Calculations on H transfer to the surface (SiH₃CH₃* → SiH₂CH₃* + H*) on the Si-terminated (112) slab of tetragonal WSi₂ with a preadsorbed Cl layer of 8.0 atoms nm⁻² (1.24 nm² cell) with optB88-vdW//rev-vdW-DF2 (remark: the same calculation in rev-vdW-DF2 missed its lab check on clean surfaces' barriers; the layer has a lower arrangement that the search missed; the surface itself rearranges; counts from the reactant's rearranged layer; the top may be too high, as its layer is in a higher form than the reactant's; may include a further rebuilding of the surface) yield a transition-state level on the energy profile, with the gas-phase reactant as zero of 1.53 eV.

Calculations on the decomposition of AlH(CH₃)₂* to Al(CH₃)₂* + H* over aluminum-terminated Al₃Ti(110) with preadsorbed fluorine (15.0 atoms/nm²) (1.4 nm² cell) with rev-vdW-DF2 (remark: this method missed its lab check on clean surfaces' barriers; the layer has a lower arrangement that the search missed; the saddle has no imaginary mode on a rigid slab; the surface itself rearranges; may include a further rebuilding of the surface; any barrier to entering the layer is left out) yield a transition-state level on the energy profile, with the gas-phase reactant as zero of -0.76 eV.

Calculations on the reaction CoCp(CO)2* → Co(cyclo[CCHCHCHCH])(CO)2* + H* on Co/Si-terminated CoSi(100) precovered with 2.6 N(CH3)2 per nm² (1.56 nm² cell) with optB88-vdW//rev-vdW-DF2 (remark: the same calculation in rev-vdW-DF2 missed its lab check on clean surfaces' barriers) yield a transition-state level on the energy profile, with the gas-phase reactant as zero of -1.58 eV and a change in transition-state energy from the clean surface, with both energies relative to the gas of 0.45 eV.

With optB88-vdW//rev-vdW-DF2, we obtain for the reaction Rh(hfac)(CO)2* → Rh(CO)2* + hfac* on Rh(111) precovered with 7.6 O per nm² (1.57 nm² cell, hfac: hexafluoroacetylacetonate) (remark: the same calculation in rev-vdW-DF2 missed its lab check on clean surfaces' barriers; the layer has a lower arrangement that the search missed; the barrier may be too high, as the path starts above the reactants' lowest state; the layer rearranges into a higher form than its reference, and a lower one may exist; the search may have missed a lower arrangement of the layer) a transition-state level on the energy profile, with the gas-phase reactant as zero of 0.57 eV and a change in transition-state energy from the clean surface, with both energies relative to the gas of 3.08 eV.

With rev-vdW-DF2, we obtain for the reaction Ni(tmeda)Cl2* → NiCl2* + tmeda* on Ni/Si-terminated NiSi(111) precovered with 3.9 I per nm² (1.54 nm² cell, tmeda: tetramethylethylenediamine) (remark: this method missed its lab check on clean surfaces' barriers; the path may rise further; any barrier to entering the layer is left out; only an estimate, as no saddle converged) a transition-state level on the energy profile, with the gas-phase reactant as zero of -1.27 eV.

Calculations on the reaction AlH(CH3)2* → AlH(CH3)* + CH3* on Al/Ir-terminated IrAl(110) precovered with 15.6 Ir per nm² (1.02 nm² cell) with r2SCAN+rVV10//rev-vdW-DF2 (remark: the same calculation in rev-vdW-DF2 missed its lab check on clean surfaces' barriers; further bonds break past the saddle) yield a transition-state level on the energy profile, with the gas-phase reactant as zero of -3.37 eV.

Calculations on the reaction MoCl5* → MoCl4* + Cl* on Mo(110) precovered with 14.3 Al per nm² (1.12 nm² cell) with optB88-vdW//rev-vdW-DF2 (remark: the same calculation in rev-vdW-DF2 missed its lab check on clean surfaces' barriers) yield a transition-state level on the energy profile, with the gas-phase reactant as zero of -4.20 eV.

Calculations on the elementary step CH₃OH* → CH₂OH* + H* on the Ru(101̄5) surface precovered by 2.4 Me-amd nm⁻² (1.69 nm² cell, Me-amd: N,N'-dimethylacetamidinate) with optB88-vdW//rev-vdW-DF2 (remark: the same calculation in rev-vdW-DF2 missed its lab check on clean surfaces' barriers; any barrier to entering the layer is left out) yield a transition-state level on the energy profile, with the gas-phase reactant as zero of -0.03 eV.

Calculations on the reaction Al(CH3)3* → Al(CH3)2* + CH3* on Al/Ni-terminated NiAl(110) precovered with 2.4 dmap per nm² (1.64 nm² cell, dmap: 1-dimethylamino-2-propoxide) with r2SCAN+rVV10//rev-vdW-DF2 (remark: the same calculation in rev-vdW-DF2 missed its lab check on clean surfaces' barriers; the layer has a lower arrangement that the search missed; the saddle has no imaginary mode on a rigid slab; any barrier to entering the layer is left out) yield a transition-state level on the energy profile, with the gas-phase reactant as zero of -0.35 eV.

Calculations on the reaction Si2Cl6* → 2 SiCl3* on Si-terminated tetragonal MoSi2(112) precovered with 16.9 Si per nm² (1.24 nm² cell) with r2SCAN+rVV10//rev-vdW-DF2 (remark: the same calculation in rev-vdW-DF2 missed its lab check on clean surfaces' barriers; the layer has a lower arrangement that the search missed; the surface itself rearranges; counts from the reactant's rearranged layer; a lower path, on which other bonds change too, may exist; DFT didn't follow the whole path) yield a transition-state level on the energy profile, with the gas-phase reactant as zero of 0.26 eV.

Calculations on Cl transfer from adsorbed SiH₂Cl₂ to the surface, leaving adsorbed SiH₂Cl, on Si-terminated C54-TiSi₂(111) already bearing 3.7 N(CH₃)₂ per square nanometer (1.36 nm² cell) with RPBE//rev-vdW-DF2 (remark: the layer rearranges into a higher form than its reference, and a lower one may exist; any barrier to entering the layer is left out) yield a transition-state level on the energy profile, with the gas-phase reactant as zero of 1.98 eV.

Calculations on the reaction Ir(CH2CHCH2)3* → Ir(CH2CHCH2)2* + CH2CHCH2* on Ir(111) precovered with 1.9 CH2CHCH2 per nm² (1.61 nm² cell) with optB88-vdW//rev-vdW-DF2 (remark: the same calculation in rev-vdW-DF2 missed its lab check on clean surfaces' barriers; any barrier to entering the layer is left out) yield a transition-state level on the energy profile, with the gas-phase reactant as zero of -0.60 eV.

With rev-vdW-DF2, we obtain for CuI* → Cu* + I*, θ-CuAl₂(001), Al-terminated, 21.9 Cu·nm⁻² pre-adsorbed (1.46 nm² cell) (remark: this method missed its lab check on clean surfaces' barriers; the layer has a lower arrangement that the search missed; the barrier may be far too high, as the path may not begin at the reactant's lowest pose; the surface itself rearranges; counts from the reactant's rearranged layer; the top may be too high, as its layer is in a higher form than the reactant's; the layer is metastable; the top lies below the separated reactants or products) a transition-state level on the energy profile, with the gas-phase reactant as zero of -2.88 eV and a change in transition-state energy from the clean surface, with both energies relative to the gas of 0.00 eV.

With RPBE//rev-vdW-DF2, we obtain for Cl elimination from adsorbed Si₂Cl₆ to adsorbed SiCl₂SiCl₃ on Si-terminated PtSi(011) (lattice axes b < a < c) carrying 15.8 preadsorbed Si/nm² (1.58 nm² cell) (remark: the search may have missed a lower arrangement of the layer; DFT didn't follow the whole path) a transition-state level on the energy profile, with the gas-phase reactant as zero of 1.28 eV.

With rev-vdW-DF2, we obtain for the reaction NbCl5* → NbCl4* + Cl* on Si-terminated NbSi2(10-12) precovered with 5.2 I per nm² (1.53 nm² cell) (remark: this method missed its lab check on clean surfaces' barriers; any barrier to entering the layer is left out; only an estimate, as no saddle converged) a transition-state level on the energy profile, with the gas-phase reactant as zero of -0.53 eV.

With rev-vdW-DF2, we obtain for the reaction Sc(MeCp)3* → Sc(cyclo[C(CH2)CHCHCHCH])(MeCp)2* + H* on Sc/Si-terminated ScSi(010) (axes c < a < b) (remark: this method missed its lab check) a transition-state level on the energy profile, with the gas-phase reactant as zero of -1.05 eV.

With rev-vdW-DF2, we obtain for the decomposition of Ta(CH₃)₃Cl₂* to Ta(CH₂)(CH₃)₂Cl₂* + H* over silicon-terminated TaSi₂(101̄2) with preadsorbed iodine (6.5 atoms/nm²) (1.53 nm² cell) (remark: this method missed its lab check on clean surfaces' barriers; the surface itself rearranges; the layer rearranges into a higher form than its reference, and a lower one may exist; the search may have missed a lower arrangement of the layer) a transition-state level on the energy profile, with the gas-phase reactant as zero of 1.80 eV.

Calculations on the reaction Ti(N(CH3)2)3(Cp)* → Ti(N(CH3)2)3* + (Cp)* on N/Ti-terminated TiN(100) with RPBE//rev-vdW-DF2 (remark: the saddle is mainly another motion than the bond's breaking) yield a transition-state level on the energy profile, with the gas-phase reactant as zero of 2.25 eV.

Calculations on the Al(C₂H₅)₃* → Al(C₂H₅)₂* + C₂H₅* step on a mixed Al/Rh-terminated RhAl(110) slab carrying 3.0 co-adsorbed PF₃ per nm² (1.01 nm² cell) with rev-vdW-DF2 (remark: this method missed its lab check on clean surfaces' barriers; the layer rearranges into a higher form than its reference, and a lower one may exist) yield a transition-state level on the energy profile, with the gas-phase reactant as zero of -0.77 eV and a change in transition-state energy from the clean surface, with both energies relative to the gas of 0.73 eV.

With RPBE//rev-vdW-DF2, we obtain for the elementary step Ni(CH₂CHCH₂)₂(ads) → Ni(CH₂CHCH₂)(CH₂CHCH)(ads) + H(ads) on N(CH₃)₂-precovered (2.9 nm⁻²) δ-Ni₂Si(100) with Ni termination, indexed in the b < a < c setting (1.05 nm² cell) (remark: the layer rearranges into a higher form than its reference, and a lower one may exist) a transition-state level on the energy profile, with the gas-phase reactant as zero of 1.81 eV.

Calculations on the reaction Al(CH3CH(CH2)CH3)3* → Al(CH3CH(CH2)CH3)2* + CH3CH(CH2)CH3* on Al-terminated RuAl(100) precovered with 1.2 chd per nm² (1.61 nm² cell, chd: 1,3-cyclohexadiene) with RPBE//rev-vdW-DF2 (remark: the path may rise further; any barrier to entering the layer is left out; only an estimate, as no saddle converged) yield a transition-state level on the energy profile, with the gas-phase reactant as zero of 1.02 eV.

With optB88-vdW//rev-vdW-DF2, we obtain for the reaction SiH₃Cl* → SiH₂Cl* + H* on Si-terminated CoSi₂(111) precovered with 1.8 PF₃ per nm² (1.12 nm² cell) (remark: the same calculation in rev-vdW-DF2 missed its lab check on clean surfaces' barriers; any barrier to entering the layer is left out; the saddle is mainly another motion than the bond's breaking; DFT didn't follow the whole path) a transition-state level on the energy profile, with the gas-phase reactant as zero of 0.21 eV.